Computed values

1. Cu (space group Fm-3m), free-standing 3.1 nm thick (111) film, 15 atomic layers, with 9 O atoms/nm² adsorbed in an ordered layer on the top face, 300 K, current along [10-1], by projection on atomic spheres: DFT-r2SCAN (remark: magnetic here, unlike the bulk, perhaps spuriously; functionals differ widely on its moments) fraction of the ballistic conductance carried by layer 6 from the top 6.7 %, fraction of the ballistic conductance carried by layer 7 from the top 6.6 %, fraction of the ballistic conductance carried by layer 8 from the top 6.7 %, fraction of the ballistic conductance carried by layer 9 from the top 6.7 %, fraction of the ballistic conductance carried by layer 10 from the top 6.6 %, fraction of the ballistic conductance carried by layer 11 from the top 6.7 %
2. hydroxylated monoclinic HfO2(-111), with 2.3 terminal OH and 2.3 bridging OH per nm², band of the antisymmetric Hf-O stretch of O bonded to three Hf and Mo (mixed with the Hf-O stretch of O bonded to Hf and Mo; Mo-O stretch of O bonded to three Hf and Mo; one mode per cell) at the reacting site before the step O-MoO2Cl* + H2O → O-MoO2(OH)* + HCl (earlier: MoO2Cl2 binds at O-H and loses Cl as HCl), 1.3 nm² cell: r2SCAN+rVV10 (remark: such values missed their lab check in r2SCAN+rVV10; less sure, as it couples to atoms that were held) harmonic frequency ω 539 cm^-1
3. amorphous InGaZnO4 slab, bare before 3.4 HBr per nm² were added, recoil ejection of Br from the surface, primary knock-on atom Br in the topmost position, 1 Br–In bond to the slab, directed along the normal toward vacuum, 1.16 nm² cell, 0 K: RPBE on r2SCAN geometries (remark: not checked against measurements; a learned potential made the glass) neutral Br removal energy at frozen geometry 3.18 eV
4. Al adatom on a freestanding GaTe monolayer: DFT-HSE06 (remark: depends on the cell's size; the same atoms are lower as another defect; such values missed their lab check) transition level ε(0/-) measured from the VBM 2.28 eV, transition level ε(0/-) measured down from the CBM -0.11 eV, Fermi-level position of the 0/-1 charge-state transition, with the vacuum level as zero -3.45 eV
5. cubic Y2O3 (space group Ia-3), (Si_Y–V_Y) defect complex, charge -1, spin 1/2, on the Y site with 6 O at a mean 2.28 Å and the Y site with 6 O at a mean 2.28 Å, about C1 symmetry, nucleus: O with 2 Y at 2.19 to 2.21 Å, with the most spin: DFT-HSE06 (remark: this charge is never the stable one) ¹⁷O Fermi contact term -37.5 MHz, ¹⁷O anisotropic HFCC A_aniso (A∥ = A_iso + 2A_aniso) -129 MHz, ¹⁷O quadrupole coupling constant -16.0 MHz, electric field gradient asymmetry parameter 0.04, integrated spin magnetization in the atom's Voronoi volume 0.900 electrons, s-orbital spin population in the atom's PAW sphere 0.011 electrons
6. a-Ga-Zn-O (cation ratio Ga:Zn = 1:2), Zn atom (bonded to 4 O; 3.38 Å from the defect) (the higher in coupling of 2 such) at an O vacancy holding one H (charge +1; as H on metal; the missing O was bonded to 1 Ga and 2 Zn; nearest metals Ga at 1.8 Å, Zn at 1.9 Å, Zn at 2.4 Å, Zn at 3.3 Å and Zn at 3.4 Å): HSE06 on r2SCAN geometries (remark: such values missed their lab check; a learned potential made the glass) ⁶⁷Zn NQCC (C_Q) 32.9 MHz
7. 4H-SiC(11-20) surface covered with H atoms, neutral O atom on C's site, A_cell = 1.07 nm²: r2SCAN+rVV10 (remark: includes a rearrangement of the surface) mean length of the O atom's bonds to the host (in the top atomic layer) 1.67 Å, mean length of the O atom's bonds to the host (in the second atomic layer) 1.67 Å, mean length of the O atom's bonds to the host (in the fourth atomic layer) 1.82 Å
8. clean, dimer-reconstructed Si0.5Ge0.5(100) with buckled dimers in a p(2×2) cell, etch step (*Ge)2(*SiCl)GeCl → the surface without it + GeCl2(g) (GeCl2 leaving, with its neighbour's Cl; once the site has reacted with 1 Cl2), A_cell = 1.22 nm²: r2SCAN+rVV10 (remark: not checked against measurements; one random arrangement of the alloy; other bonds change too) reaction energy (to the separated products, at the best site found) 4.62 eV
9. wurtzite AlN (space group P63mc), Zn on Al's site next to a vacancy of N, net spin 0 μB at charge 0 and 1 μB at charge -1: r2SCAN + one-dimensional multiphonon theory with HSE06 coupling (remark: such values missed their lab check badly, and real capture can be far faster) electron capture cross-section σ_n at 300 K via direct multiphonon emission, defect charge q = 0 before capture 1e-15 cm²
10. H3O⁺-assisted cleavage of the Si–N bond by H3PO4 in water for the Si(CH3)(OH)2-NHSiH3 cluster model of SiCN, 3 extra explicit H2O, [preassociated etchant] = 1 M, associative mechanism: r2SCAN-D4/SMD//B3LYP-D4 (remark: this method missed its lab check) Gibbs free energy of the reactant complex relative to the separated reactants at 25 °C 2.5 kJ mol⁻¹, free energy of the Si–O bond-forming transition state TS1 relative to the isolated reactants at 25 °C 38.6 kJ mol⁻¹, Gibbs free energy of the intermediate (adduct) relative to the separated reactants at 25 °C 8.9 kJ mol⁻¹, Gibbs free energy change from the separated reactants to the product complex at 25 °C -53.3 kJ mol⁻¹
11. an O vacancy with 2 N in place of 2 O beside it near the interface of Al2O3 on cation-terminated In0.5Ga0.5As(001), 0.1 Å into the In0.5Ga0.5As from interface 1, the upper cation-terminated (001) face of In0.5Ga0.5As against Al2O3: DFT-HSE06 (remark: one site in one model) total spin magnetisation in charge state 0 0.00 μB
12. fifth transition state in the aqueous cleavage of the Ge-O bond of Ge(OH)F2-OGe(OH)3 (a cluster model of GeO2) by HF2⁻, 3 further explicit waters, etchant at 1 mol/L, associative path; at this point: H transfer: ωB97M-V/SMD//B3LYP-D4 Wiberg bond order (WBO) of the germanium–oxygen bond to the leaving group 0.46, IAO partial charge of the central Ge 1.82 e, intrinsic atomic orbital (IAO) charge of the departing oxygen -0.86 e
13. (101)-oriented α-cristobalite SiO2 with a single-silanol surface concentration of 4.9 × 10¹⁴ cm⁻², In atom (bonded to 2 C and Cl, and to O of the surface) of intact adsorbed InMe2Cl, at a coverage of 0.61/nm²: HSE06 ΔSCF on r2SCAN+rVV10 geometries (remark: not checked against measurements) core-level In 3d5/2 binding-energy shift (relative to In bonded to 2 C and Cl in gaseous InMe2Cl) -0.85 eV
14. InAlP2 (P-4m2) doped with zinc to 6.8×10²⁰ cm⁻³ (6.25% of the aluminum sites), ordered alloy phase, periodic dopants in the neutral charge state, undoped r2SCAN lattice vectors, spin-orbit effects omitted: DFT-r2SCAN (remark: the same calculation in HSE06 missed its lab check) hole optical mass 0.682 mₑ, intraband plasma frequency 1.17 eV
15. polar orthorhombic (Pca21) Hf0.5Zr0.5O2, clamped to the polar phase's (101) plane at -2% biaxial strain, in its own lowest orientation, one quasi-random Hf16Zr16O64 cell: HSE06 on r2SCAN+rVV10 geometries (remark: not checked against measurements) theoretical band gap 5.76 eV
16. Si(110):H (1 H per top Si), etch step (*Si)SiCl3 → *SiCl + SiCl2(g) (SiCl2 leaving; once the site has reacted with 2 HCl), A_cell = 1.25 nm²: transition-state theory on RPBE//r2SCAN+rVV10 (remark: r2SCAN+rVV10 missed its lab check on barriers; a higher saddle may lie on the way; a lower path may exist; other bonds change too) base-10 logarithm of the rate constant k (s⁻¹) for crossing the activation barrier at 25 °C -4.0, base-10 logarithm of the rate constant k (s⁻¹) for crossing the activation barrier at 250 °C 3.2, base-10 logarithm of the rate constant k (s⁻¹) for crossing the activation barrier at 600 °C 7.0